Calculated properties

Crystal & System & Theory & Remark & Stable charge across the gap of Ge [e] \\
\hline
V_O + 2H defect close to the GeO$_{2}$/Ge(001) interface & 0.4 Å into the a-GeO$_{2}$ from interface 1 & TASK & one site in one model; shallow levels aren't counted & 0.00 \\